First-principles data

Within HISS, Fe in an interstitial position (Feᵢ) in monoclinic HfO₂ (total magnetic moment 3 μB for q = +1 and 2 μB for q = 0) (remark: one vibration describes it poorly; the host also self-traps holes; such values missed their lab check) is found to have an emission width at 0 K (hole capture at charge 0) of 0.40 eV.
A Cl-for-O substitution (Cl_O) in monoclinic ZrO₂ (3-coordinate O site, mean O–Zr bond length 2.09 Å, spin-only moments 0 μB (charge +1) and 1 μB (charge 0)) was studied in r²SCAN (remark: the host also self-traps holes; such values missed their lab check), where its emission width at 0 K (hole capture at charge 0) equals 0.50 eV.